Q: What does optB86b-vdW give for InBi5S2Se2Te5 (Cm) (remark: doubtful: it includes the strain energy of another functional's geometry)?
A: The energy of mixing ΔE$_{mix}$ (reference states: Bi$_{6}$S$_{2}$Se$_{2}$Te$_{5}$ and In$_{6}$S$_{2}$Se$_{2}$Te$_{5}$, both in space group C2/m) is 2.822 meV atom⁻¹.